Calculated properties

According to vdW-DF2, O2(ads) on clean Al(111) (coverage 0.91 per nm², reacted: split into 2 × O (on Al), 1 O-O bond opened) has a shortest bond from adsorbate O to surface Al of 1.85 Å.

According to rev-vdW-DF2, CF2C(O)CHC(CF3)O adsorbed on Al-terminated θ-CuAl2(001) has a shortest bond from adsorbate O to surface Al of 1.85 Å, a shortest bond from adsorbate C to surface Al of 2.10 Å, a longest O-C bond length within the adsorbate of 1.51 Å, a longest C-C bond length within the adsorbate of 1.51 Å and a longest C-F bond length within the adsorbate of 1.39 Å.

At the rev-vdW-DF2 level, COOH on Al-terminated Al3Ti(110) shows a shortest bond from adsorbate O to surface Al of 1.91 Å, a shortest bond from adsorbate C to surface Al of 2.06 Å, a longest O-C bond length within the adsorbate of 1.33 Å and a O-H bond length within the adsorbate of 0.98 Å.

At the rev-vdW-DF2 level, H2O on Al-terminated RuAl(100) shows a shortest bond from adsorbate O to surface Al of 2.06 Å and a O-H bond length within the adsorbate of 0.98 Å.

According to r2SCAN+rVV10, HCOOH adsorbed on bare α-Al2O3(0001) (coverage 0.73 per nm², intact) (remark: at best metastable, as a reacted form is lower in r2SCAN+rVV10) has a shortest bond from adsorbate O to surface Al of 1.90 Å, a largest change in C-O bond length on adsorption of -0.036 Å, a largest change in C-H bond length on adsorption of -0.003 Å and a largest change in O-H bond length on adsorption of 0.002 Å.

At the vdW-DF2 level, adsorbed Co(CO)3(NO) on clean NiAl(110) (undissociated, 1.08 molecules/nm²) shows a shortest bond from adsorbate O to surface Al of 1.81 Å.